Simulation summary

According to r2SCAN+rVV10 with independent particles and HSE06's gap, InGa3Se4 in R3m (gap: HSE06, wavelength: 589, thickness: 500) has a high-frequency dielectric constant ε_∞ in the independent-particle approximation of 7.33. At the an independent-particle absorption spectrum (r2SCAN, shifted to HSE06's gap) level, K4ZnAs2 in R-3m shows a high-frequency dielectric constant ε_∞ in the independent-particle approximation of 5.11, a difference in optical absorption threshold between polarizations of 0.25 eV and a calculated energy of the absorption threshold above the fundamental gap of 0.72 eV. According to r2SCAN+rVV10 with independent particles and HSE06's gap, Na2SnI4 in Cmcm has a high-frequency dielectric constant ε_∞ in the independent-particle approximation of 5.28, a difference in optical absorption threshold between polarizations of 1.39 eV, a theoretical maximum solar cell efficiency for a film 500 nm thick of 20.4 % and an absorption coefficient at 589 nm of 6.99 per μm. At the r2SCAN with independent particles and HSE06's gap level, SrMg2MoN4 in I-42m shows a high-frequency dielectric constant ε_∞ in the independent-particle approximation of 5.65, a constringence of 15.8, a difference in optical absorption threshold between polarizations of 0.05 eV and an absorption coefficient at 589 nm of 0.00 per μm. At the r2SCAN with independent particles and HSE06's gap level, HgTe2O5 in Pbcn shows a high-frequency dielectric constant ε_∞ in the independent-particle approximation of 4.29, a constringence of 18.9, a difference in optical absorption threshold between polarizations of 0.08 eV, a theoretical maximum solar cell efficiency for a film 500 nm thick of 0.9 % and an absorption coefficient at 589 nm of 0.00 per μm. At the r2SCAN+rVV10 with independent particles and HSE06's gap level, ZnInSbTe in Pmn2_1 shows a high-frequency dielectric constant ε_∞ in the independent-particle approximation of 10.15, a difference in optical absorption threshold between polarizations of 0.27 eV, a theoretical maximum solar cell efficiency for a film 100 nm thick of 16.6 % and an absorption coefficient at 589 nm of 6.46 per μm. At the r2SCAN+rVV10 with independent particles and HSE06's gap level, GaSn2Br5 in P-1 shows a high-frequency dielectric constant ε_∞ in the independent-particle approximation of 5.78, a constringence of 10.5, a difference in optical absorption threshold between polarizations of 0.18 eV, a theoretical maximum solar cell efficiency for a film 500 nm thick of 2.4 % and an absorption coefficient at 589 nm of 0.00 per μm. According to r2SCAN+rVV10 with independent particles and HSE06's gap, MgCl2 (magnesium chloride) in Pnma (gap: HSE06, wavelength: 589, thickness: 500) has a high-frequency dielectric constant ε_∞ in the independent-particle approximation of 2.97. At the r2SCAN+rVV10 with independent particles and HSE06's gap level, CsZnAs in P6_3/mmc shows a high-frequency dielectric constant ε_∞ in the independent-particle approximation of 8.01, a difference in optical absorption threshold between polarizations of 0.99 eV, a theoretical maximum solar cell efficiency for a film 500 nm thick of 30.9 % and an absorption coefficient at 589 nm of 15.47 per μm. At the r2SCAN with independent particles and r2SCAN's gap level, KGeSiH in C2/m shows a high-frequency dielectric constant ε_∞ in the independent-particle approximation of 8.94 and a difference in optical absorption threshold between polarizations of 0.11 eV. According to r2SCAN+rVV10 with independent particles and r2SCAN+rVV10's gap, RaGe2Br6 in R32 has a high-frequency dielectric constant ε_∞ in the independent-particle approximation of 6.60 and a difference in optical absorption threshold between polarizations of 0.01 eV. According to r2SCAN+rVV10 with independent particles and HSE06's gap, K3CuAu2As2 in C2/m has a high-frequency dielectric constant ε_∞ in the independent-particle approximation of 8.50, a difference in optical absorption threshold between polarizations of 1.09 eV, a theoretical maximum solar cell efficiency for a film 500 nm thick of 30.0 % and an absorption coefficient at 589 nm of 9.24 per μm. According to r2SCAN+rVV10 with independent particles and HSE06's gap, NbSe2Br2 in C2/m has a high-frequency dielectric constant ε_∞ in the independent-particle approximation of 6.90, a difference in optical absorption threshold between polarizations of 0.90 eV, a theoretical maximum solar cell efficiency for a film 500 nm thick of 20.6 % and an absorption coefficient at 589 nm of 1.97 per μm. According to r2SCAN+rVV10 with independent particles and HSE06's gap, Na3TlF6 in R3 (gap: HSE06, wavelength: 589, thickness: 500) has a high-frequency dielectric constant ε_∞ in the independent-particle approximation of 2.11. According to PBE with independent particles and HSE06's gap, Sr2NbN3 in Cmc21 (gap: HSE06, wavelength: 589, thickness: 500) has a high-frequency dielectric constant ε_∞ in the independent-particle approximation of 5.45. At the r2SCAN with independent particles and r2SCAN's gap level, LaMgSbO in P4/nmm shows a high-frequency dielectric constant ε_∞ in the independent-particle approximation of 8.85 and a difference in optical absorption threshold between polarizations of 0.20 eV.